Calculated properties

Formula, System, Method, Remark, Result
a-HfO₂ slab with 6.7 surface OH per nm², "reaction PhSH → SPh* + H* (by S-H scission; PhSH = benzenethiol), supercell area of 1.19 nm²", r2SCAN+rVV10, one patch of a glass that a learned potential made, "length of the H-O bond created by the reaction, measured in the product 1.07 Å; length of the S-Hf bond created by the reaction, measured in the product 2.71 Å"
bare (100) face of TiN, "reaction C4H12NSi* + H2 → C4H13NSi + H* at a full inhibitor layer of bis(dimethylamino)dimethylsilane (bound by SiMe2(NMe2)2 → SiC4H12N* + C2H6N*; 1.1 per nm²), A = 1.78 nm², P = 10 Pa", transition-state theory on optB88-vdW//r2SCAN+rVV10, r2SCAN+rVV10 missed its lab check on layers' densities and losses; its electronic state is in doubt; other bonds change too, "lg(r_net / s⁻¹) per site, competing pathways excluded, T = 150 °C -24.7; lg(r_net / s⁻¹) per site, competing pathways excluded, T = 250 °C -19.4; lg(r_net / s⁻¹) per site, competing pathways excluded, T = 350 °C -15.8; lg(r_net / s⁻¹) per site, competing pathways excluded, T = 450 °C -13.2"
"In-Ga-Zn oxide (amorphous, 1:4:1 metal atomic ratio)", "O atom (of a hydroxyl; neighbours Ga at 1.86 Å (which has 4 O), Zn at 1.99 Å (4 O); H at 0.984 Å; 0.98 Å from the defect) at interstitial H (charge -1; as a hydroxyl; nearest metals Ga at 2.4 Å, Zn at 2.5 Å, Zn at 2.5 Å, Ga at 2.8 Å and In at 3.0 Å)", HSE06 on r2SCAN geometries, "such values missed their lab check; a learned potential made the glass; it may ionize in a larger cell; metals trap two of the electrons, and in HSE06 such forms are almost never as stable as charge +1", ¹⁷O NMR quadrupolar coupling parameter C_Q 6.84 MHz; electric-field-gradient (EFG) asymmetry η 0.63
"AlN(0001), with three F for every four top Al atoms", "etch step *AlF + *N + HF(g) + H2O(g) → *AlF-F + *N-H + H2O(g) (HF splitting its H-F bond over AlF and N, with H2O as the proton's relay), at a site with one N that starts bonded to Al at 1.91, Al at 1.93, Al at 1.94 and Al at 1.95 Å, 1.00 nm² cell", HSE06-D3(BJ)//r2SCAN+rVV10, one edge is a state of the slab's back; other bonds change too; the polar slab has an unscreened field; the saddle covers only a later part of the step, computed transition-state bandgap of the thin slab with surface states 3.87 eV
orthorhombic Hf0.5Zr0.5O2 between W(001) electrodes, model's 4 W atoms bonded to twelve W in the electrode in a stack, PBEsol on r2SCAN geometries, atoms' shifts narrowly missed their lab check; one small model of the interface, "mean initial-state W 4f CLS relative to the average BE in the electrode interior -0.07 eV; minimum initial-state W 4f binding energy minus the mean value inside the electrode -0.14 eV; highest W 4f binding energy shift in the initial-state approximation, relative to the average binding energy in the electrode interior -0.02 eV"
the reaction cyclo[CH(O)CHCHCHCH]* → cyclo[CCHCH(O)CHCH]* + H* on W(110), -, harmonic transition-state theory on rev-vdW-DF2, this method missed its lab check on barriers, "log10(k1/s⁻¹), forward step, T = 200 °C 6.1; log10(k1/s⁻¹), forward step, T = 300 °C 7.4; log10(k1/s⁻¹), forward step, T = 400 °C 8.2; log10 of the reverse reaction rate per site in s⁻¹ at unit coverages and 300 °C 4.7"
gas-phase reaction GeCl2(NMe3) → GeCl2 + NMe3, -, CCSD(T)//PBE0-D3(BJ), not checked against measurements, bond-breaking enthalpy at 298 K 115.3 kJ/mol
β-Si₃N₄, "C substitutional on Si neighboring a C substitutional on Si, +1 charge state, S = 1/2, symmetry close to Cs", PBEsol on HSE06 geometries, -, total spin population on the C atoms -0.01 electrons; total spin population on the N atoms 0.98 electrons; total spin population on the Si atoms 0.02 electrons
amorphous InGaZnO4 of low density (4.75 g/cm³), "Zn atom (bonded to 4 O at 1.93 to 2.17 Å), defect-free, quenched sample 1", HSE06 on r2SCAN geometries, such values missed their lab check; a learned potential made the glass, ⁶⁷Zn quadrupole coupling C_Q (eQV_zz/h) 48.4 MHz
InGaZnO₄ (space group R3m) doped with 1.4×10²¹ cm⁻³ W on 11.1% of the Zn sites, "Ga and Zn ordered into separate layers, periodic C1h impurity centers in the neutral charge state, lattice vectors from r2SCAN before doping, SOC off", HSE06 on r2SCAN geometries, this method missed its lab check, Burstein–Moss shift of the undoped host at the same electron concentration in the rigid-band approximation 1.902 eV; optical mass m_opt of the unperturbed host bands filled to the same electron concentration 0.619 m₀; unscreened plasma energy of the undoped host in the rigid-band approximation at the same electron concentration 2.46 eV
gas-phase metathesis MoOCl₃ + SiH₃N(CH₃)₂ → MoO(N(CH₃)₂)Cl₂ + SiH₃Cl, -, transition-state theory with Eckart tunneling on r2SCAN-D4//ωB97X-D3(BJ), "not checked against measurements; overstated, as the saddle lies below the reactants", log₁₀ of the rate coefficient in cm³ molecule⁻¹ s⁻¹ at 100 °C in the high-pressure limit -13.2; log₁₀ of the rate coefficient in cm³ molecule⁻¹ s⁻¹ at 200 °C in the high-pressure limit -13.8; log₁₀ of the rate coefficient in cm³ molecule⁻¹ s⁻¹ at 300 °C in the high-pressure limit -14.1; log₁₀ of the rate coefficient in cm³ molecule⁻¹ s⁻¹ at 400 °C in the high-pressure limit -14.4
"h-BN-like AlN with 16.7% Gd substitution on the cation sublattice, layers constrained to be planar", "fully relaxed, single Al₄₀Gd₈N₄₈ SQS", r2SCAN+rVV10, -, effective coordination number of aluminum 4.2; average first-shell bond length of Al 1.952 Å; effective coordination number of gadolinium 4.8; average first-shell bond length of Gd 2.257 Å; effective coordination number of nitrogen 3.9; average first-shell bond length of N 1.970 Å
reaction Ir(cod)Cp(g) + 35/2 H2(g) → Ir(s) + 13 CH4(g), "cod: 1,5-cyclooctadiene", rev-vdW-DF2, "this method missed its lab check, putting depositions too far uphill", "reaction energy without zero-point or thermal corrections -14.33 eV; free energy change of the reaction at 200 °C, 1 bar of each gas -9.67 eV; free energy change of the reaction at 300 °C, 1 bar of each gas -9.22 eV; free energy change of the reaction at 400 °C, 1 bar of each gas -8.72 eV"
C₂H₅* dissociation to C₂H₄* + H* on Si-terminated PtSi(011) (cell axes ordered b < a < c), -, RPBE//rev-vdW-DF2, -, "intrinsic activation energy of the surface step, from the adsorbed reactant 1.55 eV"
the reaction HCO* → CO* + H* on Ru(10-11), -, RPBE//rev-vdW-DF2, not checked against measurements, ΔE_rxn (species adsorbed separately) -0.81 eV
the gas-phase reaction MnCp(C2Me2)(CO)2 → MnCp(C2Me2)(CO) + CO, C2Me2: 2-butyne, a collision-limit estimate on PBE0-D3(BJ), not checked against measurements; a ground state's spin is unsure, log10 of the upper-bound first-order rate constant (s⁻¹) in the high-pressure limit at 200 °C 6.6; log10 of the upper-bound first-order rate constant (s⁻¹) in the high-pressure limit at 300 °C 8.9; log10 of the upper-bound first-order rate constant (s⁻¹) in the high-pressure limit at 400 °C 10.4